Calculations on Sc$_{6}$GeTe$_{5}$(131) (C2/m) with r2SCAN+rVV10 yield a work function of 3.48 eV.
Calculations on Hf$_{4}$DyO$_{2}$N$_{4}$(130) (Cmcm) with r2SCAN meta-GGA yield a work function of 2.12 eV.
With r2SCAN meta-GGA, we obtain for Rh$_{2}$PrSi$_{2}$(103) (I4/mmm) a work function of 3.87 eV.
Calculations on Nb$_{10}$Ge$_{7}$(11-22) (P-31m) with r2SCAN meta-GGA yield a work function of 4.25 eV.
Calculations on Zn$_{7}$Mo(100) (Fm-3m) with r2SCAN meta-GGA yield a work function of 4.33 eV.
Calculations on InCu(211) (Pnma) with RPBE yield a work function of 4.01 eV.
With r2SCAN meta-GGA, we obtain for LaBaTe$_{4}$(20-1) (C2/m) a work function of 4.11 eV.
Calculations on the (113) surface of Mg6AgIn3 (P21/m) with r2SCAN meta-GGA yield a work function of 3.86 eV.
Calculations on the (101) surface of IrO2 (P42/mnm) with r2SCAN+rVV10 yield a work function of 5.36 eV.
With r2SCAN meta-GGA, we obtain for AlTm$_{2}$Si$_{2}$(011) (Immm) a work function of 3.94 eV.
With r2SCAN meta-GGA, we obtain for SnNi$_{5}$Pr(0001) (P6$_{3}$/mmc) a work function of 3.04 eV.
With r2SCAN meta-GGA, we obtain for Th$_{5}$Si$_{4}$(103) (P4$_{1}$2$_{1}$2) a work function of 3.14 eV.
Calculations on TaHf$_{4}$ScGe$_{4}$(100) (P4/m) with DFT (PBEsol) yield a work function of 3.55 eV.
Calculations on the (130) face of kravtsovite (Ag$_{2}$PdS) with RPBE yield a work function of 4.28 eV.
With DFT (PBEsol), we obtain for the (10-11) surface of Ti2GaO (P63/mmc) a work function of 3.78 eV.
Calculations on TaUC$_{2}$(10-14) (R-3m) with DFT (PBEsol) yield a work function of 3.14 eV.
With r2SCAN meta-GGA, we obtain for the (01-12) surface of CoPtO2 (R-3m) (no spin) a work function of 4.99 eV.
With r2SCAN+rVV10, we obtain for Zr$_{5}$Sb$_{3}$(10-10) (P6$_{3}$/mcm) a work function of 4.16 eV.
With r2SCAN meta-GGA, we obtain for Be$_{4}$Nb(110) (I4/mmm) a work function of 4.61 eV.
With r2SCAN+rVV10, we obtain for Rh$_{3}$Zr$_{2}$Hf(112) (Immm) a work function of 4.19 eV.
With r2SCAN meta-GGA, we obtain for Y$_{5}$Se$_{3}$(010) (Pnma) a work function of 2.84 eV.
Calculations on AuY$_{5}$Te$_{4}$(310) (I4/m) with r2SCAN+rVV10 yield a work function of 3.24 eV.
With r2SCAN+rVV10, we obtain for the (101) surface of PrAuSb2 (P4/nmm) a work function of 4.43 eV.
With r2SCAN meta-GGA, we obtain for Ti$_{10}$O$_{13}$(40-3) (C2/m) a work function of 2.48 eV.
With r2SCAN meta-GGA, we obtain for GaNb$_{3}$N(130) (Cmcm) a work function of 4.21 eV.
With r2SCAN+rVV10, we obtain for the (0001) surface of Sc2C (P-3m1) a work function of 4.22 eV.
With DFT (PBEsol), we obtain for Ta$_{5}$N$_{6}$(11-20) (P6$_{3}$/mcm) a work function of 3.84 eV.
With r2SCAN meta-GGA, we obtain for the (151) surface of La2Ni2Ag (Cmmm) (no spin) a work function of 2.78 eV.
With r2SCAN meta-GGA, we obtain for Mo$_{5}$C$_{2}$(11-1) (C2/c) a work function of 4.20 eV.
Calculations on the (10-10) surface of YWN2 (P63/mmc) with r2SCAN meta-GGA yield a work function of 2.60 eV.
Calculations on Al$_{5}$Co$_{2}$Ta(101) (I4/mmm) (non-spin-polarized) with r2SCAN meta-GGA yield a work function of 4.56 eV.
Calculations on InIrMg(010) (Pmmm) with r2SCAN meta-GGA yield a work function of 3.61 eV.